Simulation summary

Task: estimate the RPA@r²SCAN result for BaSrZrTaO$_6$ [F-43m] (remark: doubtful: the cell and its end members may not have kept one structure).
Answer: Ba$_2$ZrTaO$_6$–Sr$_2$ZrTaO$_6$ mixing energy (Fm-3m endmembers as reference) 3.752 meV atom⁻¹